DFT results

Crystal  Space group  System  Theory  Remark  Result
CaIrIn4  Pmma  (001) surface, 14.9 Å film  DFT (r2SCAN)  doubtful  near-Fermi-level density of states (DOS, window half-width ≈ 0.2 eV) 0.484 states/eV per atom
CaHgSn  -  (10-10)-cut slab, about 8 Å thick, with Au for the outermost Hg  HISS+SOC  -  near-Fermi-level density of states (DOS, window half-width ≈ 0.2 eV) 0.306 states/eV per atom
Ca2NiCu (11-20)  R3m  6.1 Å film  DFT (PBEsol)  -  near-Fermi-level density of states (DOS, window half-width ≈ 0.2 eV) 0.713 states/eV per atom
MoCr4 (100)  I4/m  16.1 Å film  DFT-LDA  -  near-Fermi-level density of states (DOS, window half-width ≈ 0.2 eV) 0.931 states/eV per atom
Co5GaAl4 (110)  P4/mmm  4.0 Å film  hybrid DFT (HSE06)  doubtful  near-Fermi-level density of states (DOS, window half-width ≈ 0.2 eV) 0.184 states/eV per atom; spin polarisation in the vicinity of the Fermi level 6.06 %
MoNi2Zn (110)  P4/mmm  11.1 Å film  DFT-LDA  -  near-Fermi-level density of states (DOS, window half-width ≈ 0.2 eV) 0.733 states/eV per atom
TaPt2Si3  -  (010)-cut slab, about 9 Å thick (on the ordered crystal's own axes), with Hf for the outermost Ta  WC  -  near-Fermi-level density of states (DOS, window half-width ≈ 0.2 eV) 0.562 states/eV per atom
Sc3CoAl3Sn2 (10-10)  P-62m  6.0 Å film  DFT-LDA  -  near-Fermi-level density of states (DOS, window half-width ≈ 0.2 eV) 0.734 states/eV per atom
BaMg  P4/mmm  (110) surface, 12.2 Å film  rev-vdW-DF2  -  near-Fermi-level density of states (DOS, window half-width ≈ 0.2 eV) 1.057 states/eV per atom
Ti4SnPN2  P-6m2  (11-20) surface, 4.7 Å film  rev-vdW-DF2  -  near-Fermi-level density of states (DOS, window half-width ≈ 0.2 eV) 0.609 states/eV per atom
LaZrNi2Ge2  P-3m1  (11-20) surface, 6.3 Å film  HISS  -  near-Fermi-level density of states (DOS, window half-width ≈ 0.2 eV) 0.532 states/eV per atom
Heusler YAg2In (110)  -  4.9 Å film  DFT (r2SCAN)  -  near-Fermi-level density of states (DOS, window half-width ≈ 0.2 eV) 0.471 states/eV per atom
ScTa4Fe5 (110)  P4/mmm  8.6 Å film  hybrid DFT (HSE06)  -  near-Fermi-level density of states (DOS, window half-width ≈ 0.2 eV) 0.462 states/eV per atom; spin polarisation in the vicinity of the Fermi level 9.18 %; highest spin magnetic moment among all atomic sites 2.442 Bohr magnetons
Mg2Ir3Sb  -  (10-10)-cut slab, about 8 Å thick (on the ordered crystal's own axes), with In for the outermost Mg  DFT-LDA  -  near-Fermi-level density of states (DOS, window half-width ≈ 0.2 eV) 0.387 states/eV per atom
Sc3Zr2N4  R-3m  (10-11) surface, 11.0 Å film  HISS  -  near-Fermi-level density of states (DOS, window half-width ≈ 0.2 eV) 0.369 states/eV per atom
TiNbRu2 (110)  P4/mmm  10.8 Å film  GAM  doubtful  near-Fermi-level density of states (DOS, window half-width ≈ 0.2 eV) 0.793 states/eV per atom